Simulation summary

At the optB88-vdW//rev-vdW-DF2 level, nickel (111) substrate carrying an adsorbed layer of atomic iodine (0.85 nm² surface supercell) (remark: not checked against measurements) shows an average formation energy per adsorbate at a coverage of 1.2 nm⁻², relative to gas-phase I2 of -2.04 eV, an average formation energy per adsorbate at a coverage of 2.4 nm⁻², relative to gas-phase I2 of -2.03 eV, an average formation energy per adsorbate at a coverage of 3.5 nm⁻², relative to gas-phase I2 of -2.03 eV, an average formation energy per adsorbate at a coverage of 4.7 nm⁻², relative to gas-phase I2 of -2.03 eV, an average formation energy per adsorbate at a coverage of 5.9 nm⁻², relative to gas-phase I2 of -1.81 eV and an average formation energy per adsorbate at a coverage of 7.1 nm⁻², relative to gas-phase I2 of -1.59 eV.
At the r2SCAN + a Boltzmann size-effect model level, LaOs2Si2 (space group I4/mmm) (single-crystalline, (001) top surface, in-plane current with I ⟂ [100], specularity parameter p = 0 at all surfaces) (remark: not checked against measurements; its bulk resistivity comes from a calculation that missed its lab check) shows a film resistivity ρ at t = 5 nm, T = 295 K of 51.1 micro-ohm cm, a film resistivity ρ at t = 10 nm, T = 295 K of 39.7 micro-ohm cm and a film resistivity ρ at t = 20 nm, T = 295 K of 33.2 micro-ohm cm.
At the r2SCAN ΔSCF on r2SCAN+rVV10 geometries level, a surface Al atom (bonded to 6 Ni and 4 Al, and to O of the adsorbate; level with the adsorbate-free surface's top heavy atom; one of 2 alike) beside reacted H2O2 (split into 2 × OH (on Al and Ni)) on clean (110)-oriented NiAl surface (θ = 1.08 nm⁻²) (remark: its lab check passed, but had no case like this; its calibration, in a metal, may not carry over; other products may be lower) shows a binding energy of the Al 2p3/2 photoemission line (zero at the Fermi level, calibrated using one measured line) of 72.92 eV.
According to r2SCAN+rVV10, a single Mo adatom at a close-packed step, with W in every second site of its edge, of Mo(110) (remark: the slab's magnetism may be an artefact; the added element's arrangement is assumed) has an E_step − E_terrace (adatom at the lower step edge) of -0.703 eV.